We ran r2SCAN on an O atom (bonded to 1 Ga and 3 Zn; to 1 Ga and 2 Zn without the defect; 2.46 Å from the defect) at interstitial H (charge -1; as H on metal; nearest metals Zn at 1.7 Å, Zn at 1.7 Å, Zn at 2.4 Å, Zn at 2.5 Å and Zn at 3.0 Å) in a-InGaZnO₄ model prepared by cooling at 270 K/ps (remark: such values missed their lab check; a learned potential made the glass; usually not the lowest form at this charge) and found that its C_Q(¹⁷O) is -3.61 MHz and its electric-field-gradient (EFG) asymmetry η is 0.66.